| formula | method | result |
|---|---|---|
| CuInS2 grown at 850 °C (anion share 1, Cu share 1) with Li at a doping level of 10^19 cm⁻³ | VASP (PBEsol) | log10 of the hole concentration in cm⁻³ 20.62; common logarithm of the compensating charge per cubic centimetre 17.99; supersaturation (μ − μ_sat) -0.827 eV |
| InAs incorporating 47% GaAs and 10^16.1 zinc atoms per cm³, grown at 500 °C with anion share 0.2 under a hydrogen pressure of 10^−1 bar and subsequently heat-treated at 400 °C | VASP (PBEsol) | log10 of the hole concentration in cm⁻³ 18.05; acceptor ionization energy E_A 0.0181 eV; log₁₀ of the solubility C_sol in cm⁻³ 19.94; supersaturation (μ − μ_sat) -0.825 eV |
| CdTe incorporating 50% ZnTe and 10^16.8 phosphorus atoms per cm³, grown at 1000 °C with anion share 0.15 under a hydrogen pressure of 10^0 bar and subsequently heat-treated at 400 °C | VASP (PBEsol with hybrid band edges) | log10 of the hole concentration in cm⁻³ 17.05; common logarithm of the compensating charge per cubic centimetre 15.8; supersaturation (μ − μ_sat) -1.07 eV |
| GaAs doped to 10^20.25 cm⁻³ with zinc, grown at 1000 °C in 10^−1 bar of hydrogen with the anion chemical potential a fraction 0.33 of the way from the anion-poor to the anion-rich limit, and subsequently annealed at 475 °C | VASP (PBEsol with hybrid band edges) | log10 of the hole concentration in cm⁻³ 20.10; acceptor ionization energy E_A 0.0223 eV; common logarithm of the compensating charge per cubic centimetre 19.38; supersaturation (μ − μ_sat) 0.0739 eV |